* Y₂NiIn (No. 123): PBEsol frequency of the lowest Γ-point optical mode (negative values denote imaginary frequencies) 93.67 cm⁻¹
* Li2PbGeCl6 (R3), Ni substituting for Li (site 1 of 2), 1 in 6: r²SCAN lattice constant a 6.872 Å, lattice constant c 18.03 Å, average nearest-neighbor distance at the 6-coordinate dopant site 2.504 Å, volume change per atom -1.018 %